Computed values

Hf₀.₅Zr₀.₅O₂ (polar orthorhombic Pca2₁) doped with Ba on 3.12% of the cation sublattice and charge-balanced by vacancies on 1.56% of O sites, Zr₁₆Hf₁₅BaO₆₃ SQS (one configuration), (001) film, in-plane strain +3% biaxial, single domain, long axis labelled 1, polarization axis labelled 3 with its sense taken from the fluorite parent by r²SCAN+rVV10 (remark: not checked against measurements) → piezoelectric stress coefficient e33 -2.91 C m⁻², piezoelectric stress coefficient e31 -5.07 C m⁻², piezoelectric stress coefficient e32 -3.02 C m⁻², piezoelectric stress coefficient e15 -0.89 C m⁻², piezoelectric stress coefficient e24 0.11 C m⁻²
bare Mo(110), ordered monolayer of the alkyne C6H10 (R-C≡CH → RCC* + ½ H2, R = butyl), 4.09 molecules per nm², 2 per cell by optB88-vdW on rev-vdW-DF2 geometries (remark: not checked against measurements; noisy by about 0.05 eV) → WF of the uncoated surface 4.85 eV
gaseous PtI, name: platinum monoiodide by PBE0-D3(BJ)//ωB97X-D3(BJ) (remark: not checked against measurements; includes a large, rough spin-orbit shift) → vertical ionisation energy (VIE) 8.62 eV, electron affinity E(optimized neutral) − E(optimized anion) 2.17 eV
the gas-phase reaction V(O)H3 → V(O)H2 + H by PBE0-D3(BJ) (remark: not checked against measurements) → bond dissociation enthalpy at 298 K 193.8 kJ/mol, reaction entropy at 298 K and 1 bar 126 J/(mol K)
gas-phase reaction SbH2(NMe2) → SbH + HNMe2 by PBE0-D3(BJ) (remark: not checked against measurements; the products need a change of spin) → ΔH‡ (298 K), one step 156.3 kJ/mol, single-step entropy of activation, ΔS‡, at 298 K and 1 bar -4 J/(mol K)
H-covered Si(001)-2×1, reaction SnCl2(g) + H* → SnHCl2* (insertion in a surface bond) at a surface Si atom, 2.36 nm² cell by HSE06-D3(BJ)//r²SCAN+rVV10 with a ωB97M-V cluster correction (remark: not checked against measurements) → activation energy from the adsorbed state 1.64 eV, ΔE‡ relative to separated reactants 0.94 eV, reverse activation barrier Ea,r 1.49 eV, largest energy rise from any state to any later state along the reaction coordinate 1.64 eV
C₂H₅* dissociation into CH₃* and CH₂* on Ru(0001) by RPBE//rev-vdW-DF2 → ETS − EIS, with the adsorbed reactant as initial state 1.09 eV
ligand redistribution NbI₅(g) + AlH₃(g) → NbHI₄(g) + AlH₂I(g) by ωB97X-D3(BJ) → distance between the Nb and I atoms of the reacting bond in the first reactant 2.60 Å, Mayer's bond order for the reacting niobium-iodine bond in the first-listed reactant 1.27, Hirshfeld charge of Nb in the first reactant 0.46 e, internuclear distance of the reacting Al–H bond in the second reactant 1.59 Å, Al–H Mayer bond order in the second reactant (reacting bond) 0.95, charge on the aluminum centre in the second reactant by Hirshfeld partitioning 0.49 e
the gas-phase dissociation BaCl → Ba + Cl by CCSD(T)//ωB97X-D3(BJ) (remark: not checked against measurements) → energy required to break the bond at T = 0 K 4.53 eV
gaseous Co(acac)⁻, quartet, anion of: (acetylacetonato)cobalt by r²SCAN-D4//ωB97X-D3(BJ) (remark: the doublet is spin-contaminated, so the true gap may differ much) → change in electronic energy from quartet to doublet 0.22 eV
ordered Sc₀.₁₂₅Al₀.₈₇₅N [Cm], Ta_Sc, ordered alloy, chemical potentials referenced to the elemental phases by r²SCAN with HSE06 band edges (remark: not checked against measurements) → formation energy with the Fermi level at midgap 1.74 eV, stable charge state q at midgap EF 2 e
zinc blende GaAs, V_As–Hᵢ pair, charge -1, spin 1/2, about C1 symmetry, nucleus: H with 1 Ga at 1.58 Å, part of the defect, 2.56 Å from the atom with the most spin by DD-PBE0 on HSE06 geometries (remark: this charge is never the stable one) → isotropic hyperfine constant a of the ¹H nucleus 3.66 MHz, ¹H anisotropic hyperfine constant b (A∥ = a + 2b) 4.75 MHz, site spin magnetisation (Voronoi-cell integration) 0.064 electrons